Simulation summary

| crystal | system | method | remark | n_W-O (areal density of electrode-to-oxide bonds) [per nm²] | mean length of W-O bonds joining the electrode to the oxide [Å] |
|---|---|---|---|---|---|
| stack of monoclinic HfO2(010) between W(110) electrodes with 5.6 more O per nm² | interface 1 | r²SCAN | one small model of the interface | 27.1 | 2.18 |